With r²SCAN+rVV10, we obtain for orthorhombic AgInTe₂ [Pmn2₁, no. 31] an average DOS within approximately ±0.4 eV of the Fermi level of 0.065 states/eV per atom.
Calculations on orthorhombic HfSn₂ [Cmcm, no. 63] with LAK yield an average DOS within approximately ±0.4 eV of the Fermi level of 0.338 states/eV per atom.
Calculations on monoclinic ZrTaNbN [P2₁/m, no. 11] ((2,2) superlattice) with BEEF-vdW yield an average DOS within approximately ±0.4 eV of the Fermi level of 0.722 states/eV per atom.
Calculations on orthorhombic ordered Hf₀.₅Ti₀.₅Nb₂ [Amm2, no. 38] ((1,1) superlattice) with DFT (PBEsol) yield an average DOS within approximately ±0.4 eV of the Fermi level of 1.445 states/eV per atom.
With TPSS, we obtain for cubic TiGaRuIr [F-43m, no. 216] ((1,1) superlattice) an average DOS within approximately ±0.4 eV of the Fermi level of 0.255 states/eV per atom.
With optB88-vdW, we obtain for tetragonal LaRh₂Si₂O [I4/mmm, no. 139] an average DOS within approximately ±0.4 eV of the Fermi level of 0.425 states/eV per atom.
With rVV10, we obtain for 3R-NbS₂ an average DOS within approximately ±0.4 eV of the Fermi level of 0.733 states/eV per atom.
With DFT (PBEsol), we obtain for orthorhombic FeRuAlP [Pmm2, no. 25] ((2,2) superlattice) an average DOS within approximately ±0.4 eV of the Fermi level of 0.674 states/eV per atom, a spin polarization near the Fermi level of -20.62 % and a highest spin magnetic moment among all atomic sites of 1.843 μ_B.
Calculations on orthorhombic Hf₂TaWSi₂ [Pmn2₁, no. 31] ((2,2) superlattice) with DFT (PBEsol) yield an average DOS within approximately ±0.4 eV of the Fermi level of 0.271 states/eV per atom.
With DFT (r2SCAN), we obtain for CuGeAsS [R3m] an average DOS within approximately ±0.4 eV of the Fermi level of 0.089 states/eV per atom.
With r²SCAN+SOC, we obtain for V5Ru [Cmmm] an average DOS within approximately ±0.4 eV of the Fermi level of 1.012 states/eV per atom.
With DFT-LDA, we obtain for cubic TaCoNiAl [F-43m, no. 216] ((1,1) superlattice) an average DOS within approximately ±0.4 eV of the Fermi level of 0.865 states/eV per atom, a Voigt–Reuss–Hill shear modulus of 51.15 GPa, an E_Hill of 142.9 GPa, a highest phonon frequency at q = 0 for the cell used in the calculation of 316.9 1/cm, a ν (Hill average) of 0.397 and a vL (polycrystal) of 5.274 km/s.
With DFT (PBEsol), we obtain for CrMoB [P4/mbm] (1 + 1 superlattice) an average DOS within approximately ±0.4 eV of the Fermi level of 0.751 states/eV per atom, a Voigt–Reuss–Hill shear modulus of 175.1 GPa, an E_Hill of 441.2 GPa, a ν (Hill average) of 0.260, a vL (polycrystal) of 8.057 km/s and a polycrystalline shear wave velocity of 4.589 km/s.
With BEEF-vdW, we obtain for tetragonal La₂ZrTiGe₂ [P-4m2, no. 115] an average DOS within approximately ±0.4 eV of the Fermi level of 1.314 states/eV per atom.
With DFT (PBEsol), we obtain for orthorhombic TaNbRu₂Co₂Pt₂ [Pmmm, no. 47] ((1,1) superlattice) an average DOS within approximately ±0.4 eV of the Fermi level of 0.785 states/eV per atom.
With DFT (r2SCAN), we obtain for trigonal LaCeCu₂Si₂ [P-3m1, no. 164] ((1,1) superlattice) an average DOS within approximately ±0.4 eV of the Fermi level of 1.476 states/eV per atom, a spin polarization near the Fermi level of 53.90 % and a highest spin magnetic moment among all atomic sites of 0.460 μ_B.
With DFT (r2SCAN), we obtain for Mo2IrCo [P4/mmm] an average DOS within approximately ±0.4 eV of the Fermi level of 0.629 states/eV per atom.
With hybrid DFT (HSE06), we obtain for SrAgIn2Sn [I4mm] an average DOS within approximately ±0.4 eV of the Fermi level of 0.198 states/eV per atom.
Calculations on orthorhombic Li₄CaPbP₂H₂ [Amm2, no. 38] ((1,1) superlattice) with DFT (r2SCAN) yield an average DOS within approximately ±0.4 eV of the Fermi level of 0.066 states/eV per atom.
Calculations on Rh2AlIn [Fm-3m] (1 + 1 superlattice) with OFR2 yield an average DOS within approximately ±0.4 eV of the Fermi level of 0.454 states/eV per atom.
With BEEF-vdW, we obtain for NiRuAl3 [Cmme] (2 + 2 superlattice) an average DOS within approximately ±0.4 eV of the Fermi level of 0.403 states/eV per atom.
Calculations on orthorhombic Co₄ZrTiSi₄ [Pmmn, no. 59] ((2,2) superlattice) with BEEF-vdW yield an average DOS within approximately ±0.4 eV of the Fermi level of 0.630 states/eV per atom.
Calculations on orthorhombic Hf₂Zr₂C₃S [Cmmm, no. 65] ((1,1) superlattice) with DFT (r2SCAN) yield an average DOS within approximately ±0.4 eV of the Fermi level of 0.248 states/eV per atom.
Calculations on orthorhombic CrFeIr₂ [Pmm2, no. 25] with DFT (PBEsol) yield an average DOS within approximately ±0.4 eV of the Fermi level of 0.943 states/eV per atom.